DFT results

With PBEsol+SOC, we obtain for CoTi2Te4 in C2/m a density of states within about 0.2 eV of the Fermi level of 0.715 states/eV per atom. Calculations on anti-CdI2-type CW2 with HSE06 yield a density of states within about 0.2 eV of the Fermi level of 0.385 states/eV per atom, a mean Fermi velocity of 8.138 10⁵ m/s, a shear modulus (Hill average) of 181.3 GPa, a Young's modulus (Hill average) of 463.2 GPa, an elastic constant C11 of 574.8 GPa and an elastic constant C12 of 183.9 GPa. When CW2 (close-packed hexagonal, P63/mmc) is measured, the Young's modulus is 421 GPa.